Simulation summary

* MgGaAlTe4 (I-4): r²SCAN and r²SCAN+rVV10 (remark: signs depend on the cell's orientation) purely electronic Pockels coefficient r41 -4.01 pm/V, purely electronic Pockels coefficient r63 -4.18 pm/V, purely electronic Pockels coefficient r13 0.82 pm/V, purely electronic Pockels coefficient r51 0.78 pm/V
* LiBeN2H5F4 (lithium hydrazinium fluoroberyllate) (Pna2_1): r2SCAN (remark: signs depend on the cell's orientation) piezoelectric charge coefficient d15 0.6 pC/N, piezoelectric charge coefficient d24 -1.3 pC/N, piezoelectric charge coefficient d31 -6.3 pC/N, piezoelectric charge coefficient d32 -6.9 pC/N, piezoelectric charge coefficient d33 11.1 pC/N
* pseudobrookite-type magnesium dititanate: r2SCAN specific heat at constant volume at 298 K 0.728 kJ/(kg K)
* Hg3TeSe2 (Cc): r²SCAN+rVV10 (remark: may be too low, without LO-TO splitting) highest lattice vibrational frequency 176 1/cm